First-principles data

| Formula | System | Functional | Remark | Energy of the transition state relative to the gas-phase reactant [eV] |
|---|---|---|---|---|
| dissociation of adsorbed HCOOH to adsorbed COOH and H on Ru(0001) with 2.5 preadsorbed acetylacetonate ligands per nm² | 1.59 nm² cell, acac: acetylacetonate | RPBE//rev-vdW-DF2 | any barrier to entering the layer is left out; the saddle is mainly another motion than the bond's breaking; the top lies below the separated reactants or products | 0.42 |
| CH$_3$CH(CH$_3$)OH* → CH$_3$C(CH$_3$)OH* + H* on Ir(111) precovered with 7.8 Cl/nm² | 1.03 nm² cell | optB88-vdW//rev-vdW-DF2 | the same calculation in rev-vdW-DF2 missed its lab check on clean surfaces' barriers; the barrier may be too high, as the path starts above the reactants' lowest state; the search may have missed a lower arrangement of the layer; the barrier may be too low, as DFT didn't follow the whole path; any barrier to entering the layer is left out | 0.08 |